DFT results

compound & system & theory & remark & IR intensity per cell from the dynamic dipole normal to the surface [km/mol] \\
\hline
hydroxylated (101) face of α-cristobalite SiO$_2$ with 4.9 OH nm⁻² present as single silanols & band of the rock of CH3 bonded to C (mixed with the wag of CH2 bonded to C and Si; one mode per cell) at the reacting site after the step O-H* + Si(nPr)(OMe)3 → O-Si(nPr)(OMe)2* + MeOH, 1.6 nm² cell & r2SCAN+rVV10 & not checked against measurements; the product may have lower forms & 1.3 \\
Si(110), with one H on each top Si atom & band of the umbrella of CH3 bonded to Si (3 modes per cell) at the reacting site after the step Si-H* + SiMe3(NMe2) → Si-SiMe3* + HNMe2, 1.3 nm² cell & DFT (PBEsol) & not checked against measurements; the product may have lower forms & 5.3 \\